We ran DFT-HSE06 on InB3As4 in Cm and found that its calculated energy gap is 0.0 eV.
We ran DFT-HSE06 on Pd3SnSSe4 in P3m1, #156 and found that its calculated energy gap is 0.0 eV.
We ran rigid-ion Morse (force field) on NiCr2SnO6 in R3 (remark: without LO-TO splitting) and found that its highest Γ-point phonon frequency is 805 1/cm.
When Eu3HgSTe3 in R3m, #160 is calculated with SCAN+rVV10, the DOS within ~0.2 eV of E_F is 1.510 states/eV per atom, the spin polarization around the Fermi energy is 98.95 % and the maximum atom-resolved spin moment is 6.611 Bohr magnetons.
We ran DFT-HSE06 on ordered ScSe0.2S0.8 in R-3m, #166 and found that its DOS within ~0.2 eV of E_F is 0.475 states/eV per atom.
When Pb3Sn2Se5 in I4/mmm is calculated with DFT-r2SCAN, the cell volume per atom is 29 Å³ per atom.
We ran WC on ordered Si0.5Ge0.5 in R3m, #160 (remark: doubtful: it includes the strain energy of another functional's geometry) and found that its ΔH_f is 0.0 eV/atom.
We ran HSE06+D3 on COS in R3m and found that its stiffness matrix element C33 is 21.75 GPa, its stiffness matrix element C44 is 1.49 GPa and its Poisson's ratio from the Hill-averaged bulk and shear moduli is 0.279.
We ran PET-OMAD-S (machine-learned potential) on PtSbSe in P3m1 and found that its compression modulus is 70 GPa.
When AlInSe3 in R3m, #160 is calculated with DFT (LDA), the ΔH_f is -0.6 eV/atom.
We ran SevenNet-l3i5 (machine-learned potential) on CdZn3PbO6 in R3m, #160 and found that its ΔH_f is -1.1 eV/atom.
We ran DFT-PBEsol on MnNi2InN in P4/mmm, #123 (remark: doubtful) and found that its DOS within ~0.2 eV of E_F is 0.745 states/eV per atom, its spin polarization around the Fermi energy is 4.04 % and its maximum atom-resolved spin moment is 1.891 Bohr magnetons.
When C7H3F2N in P2_1/m, #11 is calculated with rVV10, the ΔH_f is -0.3 eV/atom.
We ran HSE12s on KBa2O6I in R-3, #148 ([11-20] axis strained uniaxially by +0.8%) (remark: doubtful: the cells may differ in a second way, such as a distortion that only some of them made, so their differences needn't come from the stated change) and found that its calculated energy gap is 5.1 eV.
We ran PBEsol+DMFT on W2CrSe4Te2 in P3m1 (at 8 GPa) and found that its calculated energy gap is 0.5 eV.
When Fe5Ir in Cmmm, #65 is calculated with vdW-DF, the magnetic moment per atom is 2.2 Bohr magnetons per atom.